Simulation summary

## V_O–La complex (2 La in place of 2 Hf adjacent to the vacancy) near the HfO₂/In₂O₃ interface (both amorphous), 1.0 Å from interface 1 on the amorphous HfO₂ side
HSE06 results
remark: one site in one model; shallow levels aren't counted
lowest-formation-energy charge state with the Fermi level at the valence band edge of amorphous In₂O₃: 2 e
stable charge state at the CBM of amorphous In₂O₃: 0.00 e